Calculated properties

With r2SCAN+rVV10, we obtain for NbPF₁₀ (space group P1̄, #2) an incompressibility of 15 GPa.

Calculations on FeNiP (space group I-4m2) with r2SCAN yield an incompressibility of 143 GPa.

With r2SCAN, we obtain for Al₂IrCo₂FeMn₂ (space group P4̄m2, #115) an incompressibility of 162 GPa.

Calculations on Nb₃SiC (space group Cmcm, #63) with r2SCAN yield an incompressibility of 231 GPa.

With r2SCAN, we obtain for RhCaAs (space group P6̄2m, #189) an incompressibility of 103 GPa.

Calculations on Al₅Ni₂Ta (space group I4/mmm, #139) with r2SCAN yield an incompressibility of 154 GPa.

Calculations on YAgHfS4 (space group Imma) with r2SCAN yield an incompressibility of 68 GPa.

With r2SCAN, we obtain for Al₂Ca₃Ge₄ (space group C2/m, #12) an incompressibility of 53 GPa.

With r2SCAN+U, we obtain for Cs2RbV3F12 (space group P-1) an incompressibility of 33 GPa.

With r2SCAN, we obtain for Ni₂₀Mn₃P₆ (space group Fm3̄m, #225) an incompressibility of 199 GPa.

Calculations on Er₅S₇ (space group C2/m, #12) with r2SCAN yield an incompressibility of 87 GPa.

Calculations on AgIn3As2Se2 (space group P-4m2) with r2SCAN+rVV10 yield an incompressibility of 56 GPa.

Calculations on silver hexafluoroantimonate (space group Ia3̄, #206) with r2SCAN yield an incompressibility of 36 GPa.

Calculations on ScPdIn5 (space group P4/mmm) with r2SCAN yield an incompressibility of 74 GPa.

With r2SCAN, we obtain for Mg2Ni3Ge (space group P63/mmc) an incompressibility of 132 GPa.

With r2SCAN, we obtain for Au₂CaSb (space group Pmmm, #47) an incompressibility of 64 GPa.

Calculations on CuMgP (space group P6̄2m, #189) with r2SCAN yield an incompressibility of 102 GPa.

Calculations on Ca3Au2In (space group P4/mmm) with r2SCAN yield an incompressibility of 49 GPa.

With r2SCAN, we obtain for SnAuPd₆ (space group P4/mmm, #123) an incompressibility of 171 GPa.

With r2SCAN, we obtain for BaSrAg2Te2F2 (space group P4mm) an incompressibility of 48 GPa.

With r2SCAN, we obtain for Al₂Zn₃Pd₂ (space group C2/m, #12) an incompressibility of 138 GPa.

With r2SCAN, we obtain for Hf₄AlS₈ (space group F4̄3m, #216) an incompressibility of 74 GPa.

With r2SCAN, we obtain for Lu₄Ba₃O₉ (space group R32, #155) an incompressibility of 118 GPa.

With r2SCAN+U, we obtain for NiPd(BO3)2 (space group R-3) an incompressibility of 181 GPa.